r2SCAN gives YBS3 in P21/c an electric field gradient Vzz at Y of -4.54 ×10²¹ V/m², an yttrium electric field gradient (EFG) asymmetry parameter of 0.52, an electric field gradient Vzz at B of 2.63 ×10²¹ V/m², a boron electric field gradient (EFG) asymmetry parameter of 0.11, a magnitude of the B quadrupole coupling constant of 2.58 MHz and a highest zero-field quadrupole resonance frequency of the B nuclei of 1.29 MHz.
r2SCAN+rVV10 predicts that C₅H₉NO₂ in P2₁2₁2₁ has a ⟨q_Bader⟩(C) of 0.46 e, a ⟨q_Bader⟩(H) of 0.15 e, a ⟨q_Bader⟩(O) of -1.28 e and a ⟨q_Bader⟩(N) of -1.12 e.
r2SCAN gives TiFe4Si2 in P42/mnm a reflectivity (450 nm) of 55 %, a reflectivity (550 nm) of 58 %, a reflectivity (633 nm) of 59 % and a reflectivity (650 nm) of 59 %.
r2SCAN gives EuIr₂P₂ in P3₂21 a largest sphere-integrated spin magnetic moment of 6.75 μB.
r2SCAN+rVV10 gives Cs₃RuCl₆ in C2/m a volume per atom of 33.1 A^3/atom.
r2SCAN predicts that Y₄AuCSb in Cmcm has an opaque-surface solar absorptance α_sol of 56 %, a visible light transmission (VLT) through a 10 nm film of 34 %, a hyperbolic spectral bandwidth Δ(ħω) of 0.00 eV and a ⟨ε2^inter⟩ (800–2500 nm) of 21.
r2SCAN gives K₂MgWO₂(PO₄)₂ in P1 a formation energy of -2.57 eV/atom.
r2SCAN gives Ca₃Ni₂P₃ in Cmcm a Ni 3d electron count per atom (filled states) of 8.9, a band center ε_3d − EF of occupied Ni states of -2.07 eV, a P 3p electron count per atom (filled states) of 4.4 and a band center ε_3p − EF of occupied P states of -3.24 eV.
r2SCAN+rVV10 shifted to the HSE06 gap predicts that In₅AlCl₈ in F4̄3m has an energy at which direct absorption first reaches 10 per micrometre of 4.10 eV, a linear absorption coefficient (direct transitions, 589 nm) of 0.00 per μm and an ideal solar cell efficiency for a 0.5 μm thick absorber with direct absorption only of 0.0 %.
r2SCAN gives Ba₄Re₂O₉(BO₃) in Cm a formation energy of -2.61 eV/atom.
HSE06 predicts that Ag₂CoCl₄ in I4̄2m has a size of the largest magnetic moment inside any cobalt atomic sphere of 2.62 μB.
r2SCAN predicts that the Mössbauer hyperfine parameters of 119Sn in V₃W₃Sn₂ in R32 has a Sn isomer shift relative to CaSnO₃ or SnO₂ of 1.27 mm/s, a Sn quadrupole splitting of -0.11 mm/s, an electric field gradient Vzz at Sn of 1.37 ×10²¹ V/m² and a tin electric field gradient (EFG) asymmetry parameter of 0.00.